DFT results

PBE predicts that calcium phosphide (CaP) (space group Fm$\bar{3}$m) has a density of 2.36 g/cm3, a decomposition energy (negative if stable) of 421 meV atom⁻¹, a cohesion energy of 3.39 eV atom⁻¹ and a N(E$_{F}$) of 1.52 per eV per atom. r²SCAN predicts that GeSiON$_{2}$ (space group Cm) has a density of 3.78 g/cm3, a decomposition energy (negative if stable) of 51 meV atom⁻¹ and a cohesion energy of 5.43 eV atom⁻¹. r²SCAN gives calcium vanadium oxide (Ca$_{10}$V$_{6}$O$_{25}$) (space group P$\bar{6}$) a density of 3.13 g/cm3, a decomposition energy (negative if stable) of -11 meV atom⁻¹ and a cohesion energy of 6.02 eV atom⁻¹. r²SCAN gives RbNa$_{2}$ intermetallic (space group Imma) a density of 1.31 g/cm3, a decomposition energy (negative if stable) of 33 meV atom⁻¹, a cohesion energy of 0.93 eV atom⁻¹ and a N(E$_{F}$) of 0.53 per eV per atom. r²SCAN gives GaSi$_{2}$P (space group Pmm2) a density of 3.22 g/cm3, a decomposition energy (negative if stable) of 28 meV atom⁻¹ and a cohesion energy of 4.13 eV atom⁻¹. r²SCAN predicts that Na2MgP (space group P4/nmm) has a density of 1.67 g/cm3, a decomposition energy (negative if stable) of 28 meV atom⁻¹ and a N(E$_{F}$) of 0.15 per eV per atom. r²SCAN gives SrZnNF (space group R$\bar{3}$m) a density of 5.33 g/cm3, a decomposition energy (negative if stable) of 86 meV atom⁻¹ and a cohesion energy of 4.01 eV atom⁻¹. r²SCAN gives RhPdH4 (space group P4/mmm) a density of 8.42 g/cm3, a cohesion energy of 3.16 eV atom⁻¹ and a N(E$_{F}$) of 0.195 per eV per atom. r²SCAN gives PdSe2 (space group Pnnm) a density of 7.04 g/cm3, a decomposition energy (negative if stable) of 52 meV atom⁻¹, a cohesion energy of 3.33 eV atom⁻¹ and a N(E$_{F}$) of 0.57 per eV per atom. Measurements on PdSe2 (distorted pyrite-type orthorhombic, Pbca) find a density of 6.77 g/cm³. PBE predicts that LaAu$_{2}$Tl intermetallic (space group Fm$\bar{3}$m) has a density of 12.43 g/cm3, a decomposition energy (negative if stable) of 7 meV atom⁻¹, a cohesion energy of 3.69 eV atom⁻¹ and a N(E$_{F}$) of 0.56 per eV per atom. r²SCAN gives cesium rubidium tin oxide (CsRbSnO$_{3}$) (space group C2/c) a density of 5.13 g/cm3, a decomposition energy (negative if stable) of 9 meV atom⁻¹ and a cohesion energy of 3.95 eV atom⁻¹. r²SCAN predicts that yttrium magnesium palladium arsenide (YMgPd$_{2}$As$_{2}$) (space group P6$_{3}$/mmc) has a density of 7.22 g/cm3, a decomposition energy (negative if stable) of 60 meV atom⁻¹, a cohesion energy of 4.23 eV atom⁻¹ and a N(E$_{F}$) of 0.23 per eV per atom.